Simulation summary

With r2SCAN molecular dynamics, we obtain for the recoil ejection of H2O from the surface of clean amorphous InGaZnO4 after addition of HF at 7.7 nm⁻² (1.765 eV of recoil energy imparted along the outward normal to the entire H2O moiety, attached via 1 O–Zn bond with its O lying 0.65 Å beneath the topmost atom, 1.16 nm² simulation cell, 0 K, single run) (remark: may be off, as the trajectory didn't conserve energy well; a learned potential made the glass) an upward displacement of the H2O after 13.3 fs of 0.55 angstrom, an upward displacement of the H2O after 26.8 fs of 1.01 angstrom, an upward displacement of the H2O after 44.8 fs of 1.54 angstrom, an upward displacement of the H2O after 64.3 fs of 2.03 angstrom, an upward displacement of the H2O after 85.3 fs of 2.52 angstrom and an upward displacement of the H2O after 109.3 fs of 3.03 angstrom.
Calculations on a slab model of the monoclinic ZrO2 (001) surface (P21/c, free-standing, 6 cation layers) (2×1 cell, bare, 1 Be_Zr + 1 V_O per 54 Å² cell, dopants in the second cation layer) with r2SCAN+rVV10 (remark: this method missed its lab check; the doped film is only metastable with the dopants in the middle) yield an E_seg(Be) vs. slab center, negative means segregation is favored of -0.673 eV per Be.
With DD-PBE0 on HSE06 geometries, we obtain for a F substitutional on O paired with a La substitutional on Zr (F_{O}–La_{Zr}) in zircon (ZrSiO4) (charge -1, spin 1/2, about Cs symmetry, nucleus: O with 1 Si at 1.62 Å and 2 Zr at 2.06 to 2.35 Å, 2.35 Å from the atom with the most spin) (remark: this charge is never the stable one) a ¹⁷O isotropic hyperfine coupling constant of 1.10 MHz, an A_dip(¹⁷O) (A∥ = A_iso + 2A_dip) of -1.03 MHz, a CQ(¹⁷O) of -3.03 MHz and a spin-up minus spin-down electron count in the atom's Voronoi cell of 0.013 electrons.
Calculations on gaseous ZrCpH2 (name: (cyclopentadienyl)dihydridozirconium) with G0W0@ωB97X-D3(BJ)//ωB97X-D3(BJ) (remark: not checked against measurements) yield a negative of the energy of occupied level 13 relative to vacuum, counted from the highest, degenerate levels grouped of 36.0 eV and a negative of the energy of occupied level 14 relative to vacuum, counted from the highest, degenerate levels grouped of 36.7 eV.
Calculations on a surface Si atom (bonded to 3 Si, and to Cl of the adsorbate; 0.3 Å below the adsorbate-free surface's top heavy atom; one of 2 alike) beside reacted WCl5 (split into Cl3W (on Si) and 2 × Cl (on Si)) on clean Si(100)-p(2×2) with buckled dimers (areal coverage of 0.85 per square nanometer) with PBEsol ΔSCF on r2SCAN+rVV10 geometries (remark: its lab check passed, but had no case like this; other products may be lower) yield a Si 2p3/2 binding energy (referenced to the vacuum level of the adsorbate-free surface, calibrated to one measured line) of 105.14 eV and a Si 2p3/2 BE shift from the substrate signal of 0.80 eV.
With DFT-r2SCAN, we obtain for an In atom (with a share of the trapped electrons; neighbours O at 2.23, 2.25, 2.32 and 2.40 Å; nearest metal Zn at 2.98 Å; 1.75 Å from the defect) at an O vacancy holding one H (charge -1; as H on metal; the missing O was bonded to 2 In and 2 Zn; nearest metals Zn at 1.5 Å, In at 1.7 Å, Zn at 2.1 Å, In at 2.5 Å and In at 3.5 Å) in non-crystalline In–Ga–Zn oxide with [In]:[Ga]:[Zn] = 2:1:3 (remark: a learned potential made the glass; it may ionize in a larger cell; metals trap two of the electrons, and in HSE06 such forms are almost never as stable as charge +1) a change in atomic-sphere s occupancy Δns (same atom, with the defect minus without) of 0.23.
Calculations on C on O's site next to Mg on Zr's site in monoclinic ZrO2 (P21/c) (charge +1, spin 1/2, on the O site with 3 Zr at a mean 2.09 Å, about C1 symmetry, nucleus: Mg with 4 O at 1.95 to 2.05 Å and 1 C at 2.10 Å, part of the defect, 2.1 Å from the atom with the most spin) with DFT-HSE06 (remark: this charge is never the stable one; the isotropic part lacks core polarization) yield an isotropic part of the ²⁵Mg hyperfine tensor of -43.0 MHz and a b(²⁵Mg) = (A∥ − a)/2 of -3.19 MHz.
With r2SCAN+rVV10//rev-vdW-DF2, we obtain for HCOOH* → HCOO* + H* on Ru(0001) precovered with 2.9 tmm nm⁻² (1.02 nm² cell, tmm: trimethylenemethane) (remark: the same calculation in rev-vdW-DF2 missed its lab check on clean surfaces' barriers; the barrier may be too high, as the path starts above the reactants' lowest state) a transition-state energy relative to the adsorbed reactant of 0.56 eV, a reverse reaction barrier with respect to separately adsorbed products of 1.55 eV and a change in transition-state energy from the clean surface, with both energies relative to the gas of 0.39 eV.
With HSE06 on r2SCAN geometries, we obtain for a Zn atom (bonded to 5 O; to 4 O without the defect; 3.74 Å from the defect) at interstitial H (charge -1; as H on metal; nearest metals Zn at 1.8 Å, In at 2.0 Å, In at 2.1 Å, Zn at 2.9 Å and Zn at 2.9 Å) in a-In-Zn-O (cation ratio In:Zn = 1:2) (remark: such values missed their lab check; a learned potential made the glass; usually not the lowest form at this charge; includes a lasting rearrangement of the glass) a zinc-67 quadrupolar coupling C_Q of -14.0 MHz.
Calculations on a C atom (bonded to H and 2 C, and to Ir of the surface) of intact adsorbed (1,5-cyclooctadiene)(ethylcyclopentadienyl)iridium on adsorbate-free Ir(111) (areal coverage of 0.63 per square nanometer) with RPBE ΔSCF on r2SCAN+rVV10 geometries (remark: its lab check passed, but had no case like this; partly dissociated, with a bond stretched by over 18%) yield a C 1s core-level binding energy (CLBE, Fermi-level reference, aligned to one measured peak) of 283.70 eV.
Calculations on *SiF3CH3 → *SiF2CH3 + *F on the Co/Si-terminated CoSi2(110) facet with harmonic transition-state theory on r2SCAN+rVV10//rev-vdW-DF2 (remark: the same calculation in rev-vdW-DF2 missed its lab check on barriers) yield a log10 of the forward rate constant in s⁻¹ at 200 °C of 1.7, a log10 of the forward rate constant in s⁻¹ at 300 °C of 3.5, a log10 of the forward rate constant in s⁻¹ at 400 °C of 4.7, a log10(k_rev/s⁻¹) at 300 °C, per site at unit coverages of 1.9 and a log10 of the fraction of gas-phase collisions with the surface that lead to reaction at 300 °C of -9.0.
With CCSD(T)//ωB97X-D3(BJ), we obtain for gas-phase CH3CH2I activation by IrCl3 through oxidative addition to yield Ir(C2H5)Cl3I (remark: the same calculation in ωB97M-V missed its lab check on activation energies; strong spin-orbit coupling is left out; backside and radical paths weren't searched; its basis overbinds saddles with such heavy atoms, so the barrier is probably too low) a ΔH‡(298 K) relative to separated reactants on the triplet surface of 4.1 kJ/mol.